Computed values

An I_{Se} center (site 4 of 7) in NbW3Se7Te (P3m1) (1 in 21) was studied in r²SCAN+D3(BJ), where its electronic density of states near the Fermi level (within about 0.4 eV) equals 0.208 states/eV per atom. An Al_{Co} center in Co2Pd5Ni4 (P2/m) (1 in 6) was studied in PBEsol, where its electronic density of states near the Fermi level (within about 0.4 eV) equals 1.263 states/eV per atom, its near-EF spin polarization equals -48.15 %, its net magnetic moment of the simulation cell (spin only) equals 19.67 Bohr magnetons and its largest on-site spin moment equals 1.901 Bohr magnetons. Cu2CoSiO5 (C2/m) was studied in MS-PBEl, where its electronic density of states near the Fermi level (within about 0.4 eV) equals 0.512 states/eV per atom, its near-EF spin polarization equals -22.26 % and its largest on-site spin moment equals 2.627 Bohr magnetons. Within HSE06, MnRh2Ga (Fm-3m) is found to have an electronic density of states near the Fermi level (within about 0.4 eV) of 0.297 states/eV per atom, a near-EF spin polarization of 11.62 % and a largest on-site spin moment of 4.211 Bohr magnetons. Within HSE06, an As_{N} center in Zr4BN2 (P21/m) (1 in 8) is found to have an electronic density of states near the Fermi level (within about 0.4 eV) of 0.313 states/eV per atom. Within HSE06+D3(BJ), ZrNbTe4 (P-3m1) is found to have an electronic density of states near the Fermi level (within about 0.4 eV) of 0.396 states/eV per atom. Within HSE06, a H_{i}^{0} center in Y4RuIr2 (R-3m) (28-atom cell) is found to have an electronic density of states near the Fermi level (within about 0.4 eV) of 0.416 states/eV per atom. A V_{As}^{0} center (next to 1 Al and 3 Ga) in Ga2AlNAs2 (Cm) (36-atom cell) was studied in r²SCAN-L, where its electronic density of states near the Fermi level (within about 0.4 eV) equals 0.096 states/eV per atom. FeCuSb2Te2 (Pmc21) was studied in r2SCAN (remark: not the ground state), where its electronic density of states near the Fermi level (within about 0.4 eV) equals 0.256 states/eV per atom, its near-EF spin polarization equals -52.32 %, its VRH shear modulus G equals 20.67 GPa, its Hill-averaged Young's modulus equals 54.41 GPa, its highest Gamma-point phonon wavenumber of the calculated cell equals 211.7 cm-1 and its largest on-site spin moment equals 2.889 Bohr magnetons. CdI2-type titanium ditelluride was studied in LDA, where its electronic density of states near the Fermi level (within about 0.4 eV) equals 0.552 states/eV per atom. Ag substituting for Pt (site 2 of 3) in TaRh6Pt5 (Cmmm) (1 in 15) was studied in PBEsol, where its electronic density of states near the Fermi level (within about 0.4 eV) equals 1.135 states/eV per atom. Within HSE06, BaPdZn2 (R3m) is found to have an electronic density of states near the Fermi level (within about 0.4 eV) of 0.442 states/eV per atom. Within HSE03, SrPdSb (I41md) is found to have an electronic density of states near the Fermi level (within about 0.4 eV) of 0.383 states/eV per atom. Within r²SCAN+SOC, a V_{Nb}^{0} center (15-fold site) in Nb3GaC (Cmcm) (30-atom cell) is found to have an electronic density of states near the Fermi level (within about 0.4 eV) of 0.471 states/eV per atom. Within HSE06, a Ge_{i}^{0} center in La6GeAs3S2 (P-1) (36-atom cell) is found to have an electronic density of states near the Fermi level (within about 0.4 eV) of 0.250 states/eV per atom. Within r2SCAN, W6PdIr (Pm-3) is found to have an electronic density of states near the Fermi level (within about 0.4 eV) of 0.922 states/eV per atom, a VRH shear modulus G of 84.15 GPa, a Hill-averaged Young's modulus of 231.7 GPa, a ΔH_mix relative to W3Ir (Pm-3n) and W3Pd (Pm-3n) of 5.815 meV per atom, a Poisson's ratio (Hill) of 0.377 and a longitudinal wave velocity of the polycrystalline aggregate of 4.785 km/s.